DFT results

Task: estimate the HSE06 hybrid DFT result for the (100) face of Ru-Rh-Pt compound RuRh2Pt (I4/mmm) (slab thickness = 9.5 Å) (remark: doubtful: it includes the strain energy of another functional's geometry).
Answer: specific surface energy 2.77 J/m2

Q: What does MACE-MPA-0 (machine-learned potential) give for a W dopant on a Zr site (W_Zr) in zirconium nickel silicide ZrNi2Si2 (P4/nmm) (1 of 8 replaced)?
A: The substitution energy E_sub is 3.39 eV.

Q: What does HSE06 hybrid DFT give for a neutral Ba vacancy (V_Ba) in Ba-Pt-Ga compound BaPt2Ga2 (P4/nmm) (30-atom supercell, referenced to the pure elements) (remark: doubtful: it includes the strain energy of another functional's geometry)?
A: The energy of formation is 3.29 eV.

Task: estimate the r2SCAN meta-GGA result for SrZrPdTe3 (P21/m).
Answer: lattice parameter a 8.156 Å, cell parameter along the b axis 4.179 Å, c 10.47 Å, ρ_calc 6.532 g/cm^3, mean NN distance 2.865 Å and conventional unit-cell parameter β 107.8 degrees

Task: estimate the HSE06 hybrid DFT result for the CoSrAsO6(11-20) surface (P312) (slab thickness = 4.9 Å).
Answer: computed energy band gap 2.62 eV

Task: estimate the OFR2 result for a neutral Sn-on-Cd antisite (Sn_Cd) (site 2 of 2) in cadmium tin sulfide Cd3SnS4 (P4/mmm) (periodic cell with 32 atoms).
Answer: average DOS within approximately ±0.4 eV of the Fermi level 0.142 states/eV per atom

Q: What does optB88-vdW give for the (110) face of W-Ru-Ga compound WRu2Ga (P4/mmm) (slab thickness = 6.3 Å)?
A: The computed energy band gap is 0.00 eV.

Task: estimate the r2SCAN meta-GGA result for the (110) surface of Hf4IrAu (P4/mmm) (6.8 Å film).
Answer: workfunction 3.90 eV

Q: What does HSE06 hybrid DFT give for a neutral Sn-on-Zn antisite in a sheet of SnZnSeTe (36-atom cell) (remark: doubtful)?
A: The conduction band minimum below the vacuum level is 4.47 eV.

Q: What does r2SCAN meta-GGA give for the (110) surface of MgFe4Rh5 (P4/mmm) (4.2 Å film)?
A: The average DOS within approximately ±0.2 eV of the Fermi level is 0.504 states/eV per atom, the electron spin polarization in an energy window around EF is -47.54 % and the maximum site-projected spin moment is 3.474 μB.

Q: What does DFT-LDA give for the (10-10) face of Co-Pt-Ni compound CoPt2Ni3 (P-3m1) (slab thickness = 6.8 Å)?
A: The workfunction is 5.13 eV.

Task: estimate the DFT (PBEsol) result for the (110) surface of L10 NiFe (P4/mmm) (8.7 Å film).
Answer: average DOS within approximately ±0.2 eV of the Fermi level 0.878 states/eV per atom, electron spin polarization in an energy window around EF -59.27 % and maximum site-projected spin moment 2.888 μB

Task: estimate the r2SCAN+SOC result for the (10-10) face of iridium palladium telluride IrPd2Te6 (P-31m) (slab thickness = 12.3 Å) (remark: doubtful: it includes the strain energy of another functional's geometry).
Answer: specific surface energy 0.64 J/m2

Q: What does optB88-vdW give for padmaite (BiPdSe)?
A: The cell volume per atom is 24.0 Å3/atom.

Q: What does vdW-DF2 give for the (010) surface of CsC (Pnma) (9.8 Å film) (remark: doubtful: it includes the strain energy of another functional's geometry)?
A: The specific surface energy is 0.26 J/m2.

Task: estimate the OFR2 result for a neutral B vacancy (V_B) in Y5BSe4 (I4/m) (40-atom supercell, referenced to the pure elements) (remark: doubtful: it includes the strain energy of another functional's geometry).
Answer: energy of formation 1.60 eV

Task: estimate the DFT (PBEsol) result for the VRb2F2Cl4(110) surface (C2/m) (slab thickness = 11.2 Å).
Answer: conduction band minimum below the vacuum level 5.08 eV

Q: What does DFT-LDA give for the (11-20) face of cesium yttrium tin chloride CsYSnCl6 (P312) (slab thickness = 10.8 Å)?
A: The IP is 6.66 eV.

Task: estimate the r2SCAN meta-GGA result for O substituting for N in Zr2InN (P21/m) (1 in 8).
Answer: average DOS within approximately ±0.4 eV of the Fermi level 0.519 states/eV per atom

Q: What does r2SCAN meta-GGA give for the (100) face of Mg-Ru-Sn compound MgRu2Sn2 (P4/mbm) (slab thickness = 3.7 Å) (remark: doubtful)?
A: The average DOS within approximately ±0.2 eV of the Fermi level is 0.678 states/eV per atom.

Q: What does TASK give for a neutral Sb-on-Se antisite (Sb_Se) in CrSbSe (P2_13) (periodic cell with 24 atoms)?
A: The cell spin magnetic moment is 25 μB and the maximum site-projected spin moment is 3.590 μB.

Task: estimate the rVV10 result for a neutral Ti vacancy (V_Ti) in titanium platinum sulfide TiPt3S8 (P-3m1) (48-atom supercell, referenced to the pure elements).
Answer: energy of formation 6.72 eV

Q: What does r2SCAN+rVV10 give for a Sc dopant on a Ni site (Sc_Ni) in L12 Ni3Ge (1 of 24 replaced)?
A: The average DOS within approximately ±0.4 eV of the Fermi level is 0.572 states/eV per atom.

Q: What does r2SCAN+rVV10 give for the (010) face of La-Ni-Zn compound LaNi2Zn5 (Immm) (slab thickness = 3.6 Å)?
A: The computed energy band gap is 0.00 eV.